Σ55 (756)[11-2] symmetric tilt grain boundary in bcc Ta by r2SCAN (remark: not checked against measurements) → work of separation from the relaxed surface energies of the pristine crystal 4.42 J/m2, single-crystal cleavage work parallel to the boundary planes 5.89 J/m2